Computed values

trigonal CsCrOsO₆ (P312) / r2SCAN / formation energy -1.59 eV/atom
NaGdRe4O16·4H2O (P-4n2) / r2SCAN / formation energy -1.72 eV/atom
EuMnFeCmO6 (F-43m) / r2SCAN+U / formation energy -2.61 eV/atom
orthorhombic Rb₂Pa₂S₅ (Cmce) / r2SCAN+rVV10 / formation energy -1.84 eV/atom
monoclinic SrCeMoN₄ (P2₁/m) / r2SCAN / formation energy -1.09 eV/atom
FrBiCl14 (P1) / r2SCAN+rVV10 / formation energy -0.68 eV/atom
Ca2Pt3Al9 (Cmcm) / r2SCAN / formation energy -0.87 eV/atom
monoclinic C₈H₁₂CdN₆O₄S₂ (P2₁/c) / r2SCAN+rVV10 / formation energy -0.32 eV/atom